At the r²SCAN+U level, the (121) surface of mariinskite (beryllium chromite) shows a surface energy of 2.06 J/m².
At the DFT (r2SCAN) level, the (331) surface of cubic Zr4Co2N [Fd-3m, No. 227] shows a surface energy of 2.13 J/m².
At the r²SCAN+D4 level, the (11-1) surface of monoclinic Bi2TeSe6 [C2/m, No. 12] (remark: perhaps lowered by a distortion) shows a surface energy of 0.14 J/m².
At the DFT (r2SCAN) level, the (110) surface of cubic Ru2NbSi [Fm-3m, No. 225] shows a surface energy of 1.42 J/m².
According to r²SCAN+rVV10, the (22-1) surface of Ag2GaTe3 [Cc] has a surface energy of 0.43 J/m².
According to DFT (r2SCAN), the (001) surface of tetragonal KNaPrNbO5 [P4/nmm, No. 129] (another cut) (remark: may be polar) has a surface energy of 1.40 J/m².
According to r²SCAN+rVV10, the (111) surface of AgCu2AsSe4 [I-42m] has a surface energy of 0.47 J/m².
According to DFT (r2SCAN), the (111) surface of full-Heusler Co2FeAl has a surface energy of 2.90 J/m².
According to DFT (r2SCAN), the (100) surface of cubic Yb3AlO [Pm-3m, No. 221] has a surface energy of 0.98 J/m².
According to DFT (r2SCAN), the (11-2) surface of monoclinic MgHfAu4 [C2/m, No. 12] has a surface energy of 1.17 J/m².
According to DFT (r2SCAN), the (211) surface of L12 ZrPt3 has a surface energy of 2.24 J/m².
At the DFT (r2SCAN) level, the (10-1) surface of Ni7PtSi8 [P-1] (no spin) shows a surface energy of 1.85 J/m².
At the r²SCAN+rVV10 level, the (11-1) surface of BaTi5O11 [P21/c] shows a surface energy of 1.14 J/m².
At the r²SCAN+rVV10 level, the (110) surface of cubic Ti2TcIr [Fm-3m, No. 225] shows a surface energy of 3.22 J/m².
At the DFT-LDA level, the (21-30) surface of hexagonal niobium disilicide shows a surface energy of 2.52 J/m².
At the r²SCAN+rVV10 level, the (101) surface of orthorhombic Ag16Sn7WTe8S16 [Fmm2, No. 42] (remark: may be polar) shows a surface energy of 0.42 J/m².
According to DFT (r2SCAN), the (110) surface of pyrochlore terbium titanate has a surface energy of 1.29 J/m².
At the DFT (r2SCAN) level, the (031) surface of orthorhombic NbV3C2 [Imma, No. 74] shows a surface energy of 2.85 J/m².
At the DFT (r2SCAN) level, the (001) surface of orthorhombic La3Al2Sn2 [Immm, No. 71] shows a surface energy of 0.61 J/m².
According to r²SCAN+rVV10, the (111) surface of A15 Nb3Ir has a surface energy of 3.18 J/m².
According to r²SCAN+rVV10, the (2-11) surface of triclinic antimony(III) azide (Sb(N3)3) [P-1, No. 2] has a surface energy of 0.23 J/m².
According to DFT (r2SCAN), the (011) surface of HfVTc [Imma] has a surface energy of 3.00 J/m².
According to r²SCAN+U+rVV10, the (100) surface of spinel cadmium iron oxide has a surface energy of 1.42 J/m².
At the DFT (r2SCAN) level, the (123) surface of tetragonal copper zinc tin sulphide (Cu2ZnSnS4) [I-4, No. 82] (remark: may be polar) shows a surface energy of 0.55 J/m².
According to DFT (r2SCAN), the (01-18) surface of rhombohedral ZnAlPS [R3m, No. 160] has a surface energy of 0.82 J/m².
At the r²SCAN+rVV10 level, the (101) surface of tetragonal Pb18MnTiO22 [I4, No. 79] shows a surface energy of 0.58 J/m².
According to r²SCAN+rVV10, the (010) surface of triclinic Pb15NiS48 [P1, No. 1] (no spin) has a surface energy of 0.24 J/m².
At the DFT (r2SCAN) level, the (010) surface of monoclinic Cu2ZnIn2S5 [Cm, No. 8] shows a surface energy of 0.55 J/m².
At the DFT (r2SCAN) level, the (201) surface of monoclinic Ca8Mg8SiO4(AsO4)7F8 [C2, No. 5] (remark: perhaps lowered by a distortion) shows a surface energy of 0.71 J/m².
At the r²SCAN+rVV10 level, the (11-20) surface of ScAlN2 [P63mc] shows a surface energy of 2.13 J/m².
At the r²SCAN+rVV10 level, the (010) surface of orthorhombic ThSc3P4 [Cmmm, No. 65] shows a surface energy of 1.03 J/m².
At the DFT (r2SCAN) level, the (100) surface of cubic Na3Pd20P6 [Fm-3m, No. 225] shows a surface energy of 1.35 J/m².